tetragonal CuIn3Sb2S2 in #115; DFT (LDA); frequency of the lowest Γ-point optical mode (negative values denote imaginary frequencies) 27.14 cm-1
orthorhombic ScGa2N3 in #44; PET-OMAD-S (machine-learned potential); frequency of the lowest Γ-point optical mode (negative values denote imaginary frequencies) 162.4 cm-1